Simulation summary

AuCo7As16O48 [No. 12] was studied in r2SCAN+U, where its D_calc equals 5.88 g cm⁻³ and its formation energy with respect to competing phases equals 16 meV atom⁻¹. HfCd2O4 [No. 91] was studied in r²SCAN, where its incompressibility equals 142 GPa. BiLi2SbO6 [No. 34] was studied in r²SCAN, where its D_calc equals 6.35 g cm⁻³, its formation energy with respect to competing phases equals 14 meV atom⁻¹ and its E_coh equals 4.09 eV/atom. Within r²SCAN, Cm3O [No. 182] is found to have a heat of formation of -1.36 eV/atom. BiNi2Mg [No. 225] was studied in r²SCAN, where its heat of formation equals 0.05 eV/atom. Li3NaO2 [No. 206] was studied in HSE06, where its calculated bandgap equals 5.48 eV. CrW2O9 [P-1] was studied in r2SCAN+rVV10, where its D_calc equals 5.97 g cm⁻³, its formation energy with respect to competing phases equals 32 meV atom⁻¹ and its E_coh equals 5.94 eV/atom. Within G0W0 from r2SCAN (with r2SCAN's spin-orbit coupling added), BiGa4In12P15 [No. 217] is found to have a smallest direct bandgap in single-shot GW (G₀W₀) with spin–orbit effects of 1.21 eV and a calculated offset of the smallest direct gap above the band gap in G0W0 with SOC of 0.00 eV.